| compound | symmetry | system | functional | result |
|---|---|---|---|---|
| C₆H₃Cl₃ | #15 | - | HSE06+D3 | calculated minimum vertical band gap 4.892 eV; directional harmonic mean hole mass ⟨1/mh*⟩⁻¹ 2.165 mₑ |
| C10F4N4S4 | P21/c | on the lattice of C10H4N4S4 | rVV10 | calculated minimum vertical band gap 1.391 eV |
| ordered Hf₀.₅Zr₀.₅S₀.₂₅Se₁.₇₅ | #156 | +1.5% isotropic strain within the (0001) plane | PBEsol0 | calculated minimum vertical band gap 2.461 eV |
| PtCuO2 | P2/m | - | r²SCANh | calculated minimum vertical band gap 1.106 eV |
| ordered ZnGe₀.₅Si₀.₅N₂ | #121 | - | PBEsol | calculated minimum vertical band gap 1.838 eV |
| MgAl2O4 | Cmcm | +3.6% biaxial strain in the (001) plane, other dimensions held | PBEsol | calculated minimum vertical band gap 4.318 eV |
| Na₄ZnP₂ | #166 | - | HSE12 | calculated minimum vertical band gap 1.976 eV |
| AuCuO | #11 | - | HSE06 | calculated minimum vertical band gap 1.370 eV |